Computed values

SiO2 (amorphous, OH coverage 4.1 nm⁻²), reaction O-H* + O-Sn(OH)3* → (O)2Sn(OH)2* + H2O (condensation; following O-H* + SnCl4 → O-SnCl3* + HCl and then O-SnCl3* + H2O → O-SnCl2(OH)* + HCl and then O-SnCl2(OH)* + H2O → O-SnCl(OH)2* + HCl and then O-SnCl(OH)2* + H2O → O-Sn(OH)3* + HCl; the grafted Sn is bonded to one O and one OH of the surface), 1.45 nm² supercell by HSE06-D3(BJ)//r2SCAN+rVV10 with a ωB97M-V cluster correction (remark: not checked against measurements; one patch of a glass that a learned potential made) => energy barrier 0.49 eV, reverse energy barrier from the product state before desorption 0.80 eV, overall barrier for reaction and desorption, taken as the largest uphill energy difference from any earlier to any later state 0.83 eV
H/Ge(110) surface, H-covered everywhere but the reaction site, reaction SiH2Br2(g) → SiH2Br* + Br* (dissociative adsorption) at two bonded surface atoms (bare Ge and bare Ge), 1.36 nm² surface cell by HSE06-D3(BJ)//r2SCAN+rVV10 (remark: r2SCAN+rVV10 missed its lab check on barriers) => energy barrier measured from the adsorbed state 0.25 eV, ETS relative to separated reactants -0.36 eV, reverse activation energy 1.75 eV, overall activation energy, largest rise from any state to a later one 0.25 eV
clean GaAs (110) facet, reaction Si2H6(g) → SiH3* + SiH3* (dissociative adsorption; SiH3 goes to the Ga atom and SiH3 to the As atom) at two top atoms that face each other across a trough (bare Ga and bare As), 1.35 nm² surface cell by RPBE//r2SCAN+rVV10 (remark: r2SCAN+rVV10 missed its lab check on barriers) => energy barrier measured from the adsorbed state 1.64 eV, ETS relative to separated reactants 1.91 eV, reverse activation energy 1.40 eV, overall activation energy, largest rise from any state to a later one 1.91 eV
monoclinic ZrO2(001) surface bearing 7.5 bridging OH groups per nm², etch step *Zr + *OH + HF(g) + NH3(g) → *Zr-F + H2O(g) + NH3(g) (HF turning OH into H2O, with NH3 as the proton's relay), 1.07 nm² surface cell by HSE06-D3(BJ)//r2SCAN+rVV10 (remark: not checked against measurements; a higher saddle may lie on the way; a lower path may exist; the saddle covers only a later part of the step) => forward barrier from the starting geometry of the path 0.41 eV, TS energy relative to isolated reactants -1.38 eV
bare β-Si3N4(0001), reaction WF5* → WF4* + F* (further dissociation; following WF6 → WF5* + F*; the grafted W is bonded to three N of the surface), 1.50 nm² surface cell by r2SCAN+rVV10 (remark: not checked against measurements; the starting surface has a lower form) => energy barrier 0.78 eV, reverse activation energy 2.74 eV
Si(111):Br (1 Br per top Si), etch step (*Si)3SiBr + MeOH(g) → (*Si)3Si(OCH3) + HBr(g) (MeOH replacing Br), 1.15 nm² surface cell by HSE06-D3(BJ)//r2SCAN+rVV10 (remark: r2SCAN+rVV10 missed its lab check on barriers) => activation energy Ea with respect to the adsorbed reactant state 2.60 eV, TS energy relative to isolated reactants 2.37 eV, backward activation energy Ea,b (adsorbed products as reference) 2.36 eV, overall reaction barrier, taken as the greatest climb from any state to a later one on the energy profile including desorption 2.60 eV
clean (111) surface of Pt, reaction NH2* → NH* + H* (ligand's decomposition on a metal; following NH3 → NH2* + H), 1.07 nm² surface cell by RPBE//r2SCAN+rVV10 (remark: not checked against measurements; its electronic state is in doubt) => energy barrier 1.34 eV, reverse activation energy 0.99 eV
clean GaSb(110), reaction Al(CH3)3(g) → Al(CH3)2* + CH3* (dissociative adsorption; Al(CH3)2 goes to the Sb atom and CH3 to the Ga atom) at two bonded surface atoms (bare Ga and bare Sb), 1.58 nm² cell by HSE06-D3(BJ)//r2SCAN+rVV10 (remark: r2SCAN+rVV10 missed its lab check on barriers) => energy barrier measured from the adsorbed state 0.14 eV, ETS relative to separated reactants -0.89 eV, reverse activation energy 0.47 eV, overall activation energy, largest rise from any state to a later one 0.14 eV
hydroxylated α-Al2O3(0001) slab bearing 15.3 bridge-bonded OH per nm², etch step *Al + *OH + HF(g) + H2O(g) → *Al-F + H2O(g) + H2O(g) (HF turning OH into H2O, with H2O as the proton's relay), 1.37 nm² surface cell by RPBE//r2SCAN+rVV10 (remark: not checked against measurements; a lower path may exist; a surface atom is also pulled from its site) => energy barrier from the adsorbed state 1.86 eV, transition state energy with respect to the separated reactants 1.14 eV, transition-state energy relative to the adsorbed products 0.71 eV
LiF(100), ligand transfer F* + AlCl2(CH3) → Cl* + AlFCl(CH3), which hands Cl to a top Li atom (originally bonded to 5 F), 1.18 nm² cell by HSE06-D3(BJ)//r2SCAN+rVV10 (remark: r2SCAN+rVV10 missed its lab check on barriers; a higher saddle may lie on the way; a lower path may exist) => energy barrier from the adsorbed state 0.92 eV, transition state energy with respect to the separated reactants -0.98 eV, transition-state energy relative to the adsorbed products 0.93 eV, effective barrier including desorption, defined as the largest rise from any state to a later state 1.83 eV
pristine rutile GeO2(110), etch step COF2(g) → COF (on 1 O) + F (on 1 Ge) (COF2 breaking its C-F bond), 1.07 nm² surface cell by RPBE//r2SCAN+rVV10 (remark: not checked against measurements; sensitive to the slab's thickness) => activation energy Ea with respect to the adsorbed reactant state 0.69 eV, TS energy relative to isolated reactants 0.83 eV, reverse activation energy 1.37 eV, overall activation energy (maximum energy increase from any state to any subsequent state) 0.83 eV
wurtzite-phase ZnO(10-10) carrying 3.0 terminal OH/nm², 3.0 bridging OH/nm² and 3.0 H2O/nm², reaction O-H* + Zr(NMe2)4 → O-Zr(NMe2)3* + HNMe2 (first ligand exchange), 1.34 nm² surface cell by rev-vdW-DF2//r2SCAN+rVV10 (remark: r2SCAN+rVV10 missed its lab check on barriers; a barrierless path may exist; a higher saddle may lie on the way; a lower path may exist; the saddle covers only a later part of the step) => forward barrier from the beginning of the reaction path 0.22 eV, ETS relative to separated reactants -1.13 eV, energetic span of the reaction path, desorption included (largest rise from any state to a later one) 0.22 eV